Simulation summary

| Crystal | Symmetry | Functional | Formation energy [eV/atom] |
|---|---|---|---|
| B4Ca3Li6O12 | P312 | DFT (r2SCAN) | -2.64 |